Crystal & Symmetry & Case & Functional & Remark & E$_b$ (positive if bound) [eV] \\
\hline
copper & Fm$\bar{3}$m, #225 & Si_Cu–Si_Cu defect pair, 108-site cell, d$_{pair}$ = 3.66 Å, site-to-site distance 3.57 Å, 4 host neighbors in common & RPBE on rescaled r²SCAN geometries & the same calculation in r2SCAN missed its lab check on indium's pairs in Cu and Ag; may not be converged with the k-mesh & 0.006 \\